DFT results

Gd$_{5}$Pt$_{2}$Sb (space group I4/mcm, tetragonal) by DFT-r2SCAN -> largest atom-resolved magnetic moment 7.27 μ_B, μ_0M_s 2.12 T, absolute DOS spin polarization at E$_{F}$ 30 %, energetic preference for ferromagnetism over the lowest-lying alternative ordering 8 meV per magnetic atom
Ta$_{3}$VB$_{8}$ (space group P6/mmm, hexagonal) by DFT-r2SCAN -> largest atom-resolved magnetic moment 1.08 μ_B, μ_0M_s 0.12 T, absolute DOS spin polarization at E$_{F}$ 6 %, energetic preference for ferromagnetism over the lowest-lying alternative ordering 39 meV per magnetic atom
EuSiF (space group R-3m, rhombohedral) by DFT-r2SCAN (remark: the magnetic order is undecided) -> largest atom-resolved magnetic moment 6.66 μ_B, μ_0M_s 0.00 T, absolute DOS spin polarization at E$_{F}$ 0.0 %, energetic preference for ferromagnetism over the lowest-lying alternative ordering -2 meV per magnetic atom
NbSiAs$_{2}$Te (space group P3m1, trigonal) by r2SCAN+rVV10 (remark: the magnetic order is undecided) -> largest atom-resolved magnetic moment 0.54 μ_B, μ_0M_s 0.09 T, absolute DOS spin polarization at E$_{F}$ 23 %, energetic preference for ferromagnetism over the lowest-lying alternative ordering 1 meV per magnetic atom
Tc$_{4}$NiC$_{2}$ (space group C2/m, monoclinic) by DFT-r2SCAN (remark: the magnetic order is undecided) -> largest atom-resolved magnetic moment 0.50 μ_B, μ_0M_s 0.00 T, absolute DOS spin polarization at E$_{F}$ 0.0 %, energetic preference for ferromagnetism over the lowest-lying alternative ordering -3 meV per magnetic atom